crystal  system  method  remark  stable charge with the Fermi level at the VBM of amorphous InGaZn4O7 [e]  stable charge with the Fermi level at the CBM of amorphous InGaZn4O7 [e]
Ga-on-Hf substitutional defect near the amorphous HfO2/amorphous InGaZn4O7 heterointerface  0.4 Å into the amorphous HfO2 from interface 2, at a site bonded to 7 O  HSE06  one site in one model; shallow levels aren't counted  1  -1
oxygen interstitial close to the amorphous Al2O3/amorphous InGaZn4O7 interface  5.1 Å into the amorphous Al2O3 from interface 1, bonded to 3 Al at charge 0, bonded to 3 Al at charge -2  r2SCAN  one site in one model; shallow levels aren't counted; the defect moves or rebonds away from this site  0.00  -2